DFT results

At the r2SCAN level, Cu₃MgS₈ (space group R3̄) shows a formation energy of -0.39 eV per atom. According to rev-vdW-DF2, ZnH2 (space group Cmce) has a formation energy of 0.29 eV per atom. At the r²SCANh level, InO₃Pa (space group Pm3̄m) shows a formation energy of -2.87 eV per atom. According to r2SCAN, AlNbO₃ (space group Pca2₁) has a formation energy of -2.90 eV per atom. At the r2SCAN level, MgHf3Co4Sb4 (space group P-43m) shows a formation energy of -0.50 eV per atom. According to r²SCAN+D4, AcSSb₂ (space group Cmcm) has a formation energy of -1.22 eV per atom. According to r2SCAN, Pd5Cd2In2 (space group I4/mmm) has a formation energy of -0.51 eV per atom. According to r²SCAN+rVV10, BiMgSe₂ (space group R3̄m) has a formation energy of -0.57 eV per atom. At the r2SCAN level, Co₄Ni₃Pt (space group P4/mmm) shows a formation energy of -0.04 eV per atom. At the r2SCAN level, AgLaO₃ (space group R3̄c) shows a formation energy of -1.88 eV per atom. According to HSE06, Ge₃Li₂P₄S₄Zn₃ (space group P4̄) has a formation energy of -0.63 eV per atom. According to r2SCAN, delafossite copper(I) aluminate (space group R3̄m) has a formation energy of -2.27 eV per atom. According to HSE06, O₈PoTh₃ (space group R3̄m) has a formation energy of -3.22 eV per atom. According to r2SCAN, CuSe₂Zn (space group P3m1) has a formation energy of -0.49 eV per atom. According to r2SCAN, As₂CaSi (space group I4̄2d) has a formation energy of -0.70 eV per atom. According to r2SCAN, AuBiNa₄ (space group I4₁/amd) has a formation energy of -0.35 eV per atom.